{"formula": "ZnHgCd2Te4", "sg": "C2", "xc": "PBEsol+D3(BJ)", "remark": "doubtful: it includes the strain energy of another functional's geometry", "excess enthalpy over a mechanical mixture of I-42d ZnCdTe2 and I-42d HgCdTe2 [meV/atom]": 1.084}